Calculated properties

Crystal, Space group, Method, Result
Mg2AgAu2, No. 127, r2SCAN meta-GGA, ΔHf -0.4 eV/atom
TlAgB2Cl8, R-3, r2SCAN+rVV10, average Tl Bader charge 0.80 e; average Ag Bader charge 0.66 e; average B Bader charge 2.04 e; average Cl Bader charge -0.69 e